[WC] iridium monoboride in #63, (010)-plane biaxial strain: +3%: DOS within ~0.2 eV of E_F = 0.111 states/eV per atom
[PBEsol+SOC] nickel(II) oxide in #166, -0.75% strain applied along the [1-100] axis (remark: doubtful): average electron effective mass = 0.90 m0
[OFR2] Ba2IrO4 in I4/mmm, +0.8% biaxial strain in the (100) plane: DOS within ~0.2 eV of E_F = 0.541 states/eV per atom
[GGA-PBEsol] Fe3GaGe2 in #191: a-axis length = 4.942 angstrom, unit-cell edge length c = 3.939 angstrom, volumetric mass density = 7.625 g cm⁻³, mean NN distance = 2.438 angstrom
[HSE] BiBr2SbSr4 in #11: computed minimum vertical band gap = 1.342 eV
[DD-RSH-CAM] C5H6N2O5 in #2: computed minimum vertical band gap = 5.482 eV
[GGA-PBEsol] Sc5Ag4Zn in P4/mmm: average volume per atom = 19 Å^3/atom
[GGA-PBEsol] Cr2CuRh3 in #123: average volume per atom = 12 Å^3/atom